Computed values

Compound & Case & Theory & Result \\
\hline
alpha-quartz silicon dioxide & S_O-Zr_Si associate, charge +1, spin 1/2, about C1 symmetry, nucleus: Zr with 5 O at 1.90 to 2.57 Å and 1 S at 2.75 Å, part of the defect, 2.75 Å from the atom with the most spin & HSE06 & ⁹¹Zr nuclear quadrupole coupling constant (NQCC) -80.2 MHz; EFG asymmetry parameter η 0.50; net spin within the atom's Voronoi cell -0.011 electrons; s contribution to the site's PAW-sphere spin magnetisation -0.002 electrons; integrated d spin density inside the atomic PAW sphere -0.006 electrons \\
monoclinic hafnium dioxide & La_Hf-Nb_Hf associate, charge +2, spin 1, about C1 symmetry, nucleus: Nb with 7 O at 1.87 to 2.27 Å, part of the defect, 7.77 Å from the atom with the most spin & PBEsol on HSE06 geometries & net spin within the atom's Voronoi cell 0.000 electrons \\